## the aqueous cleavage of the Si-O bond of Si(OH)F2-OSiH3 (a cluster model of SiO2) by H2O2 (keeping its O-O bond), 3 further explicit waters, etchant at 1 mol/L, an alternative to the lowest path found, associative path
r2SCAN-D4/SMD//B3LYP-D4 results
remark: this method missed its lab check
Gibbs energy barrier at 25 °C (largest rise from the reactants or any minimum reached first): 63.9 kJ/mol

## the aqueous cleavage of the Ge-O bond of Ge(OH)3-OSiH3 (a cluster model of SiGe's oxide) by H2O2 (keeping its O-O bond), 3 further explicit waters, etchant at 1 mol/L, an alternative to the lowest path found, associative path
ωB97M-V/C-PCM//B3LYP-D4 results
remark: this method missed its lab check
Gibbs energy barrier at 25 °C (largest rise from the reactants or any minimum reached first): 77.0 kJ/mol